Calculated properties

C49 Si2Zr, B_i^0 defect, Si-rich limit, 30-atom supercell / SevenNet-l3i5 (machine-learned potential) / defect formation enthalpy ΔHf: 1.27 eV